DFT results

| compound | symmetry | method | max. atomic moment [μB] | spontaneous magnetization [T] | lowest energy among non-FM spin configurations, referenced to FM [meV per magnetic atom] |
|---|---|---|---|---|---|
| Cd2MnWO6 | R3 | r2SCAN+U | 4.14 | 0.00 | -1 |